Simulation summary

Task: estimate the HSE06 result for Ag$_{3}$CsS$_{2}$ [P-3m1].
Answer: calculated minimum direct band gap 3.29 eV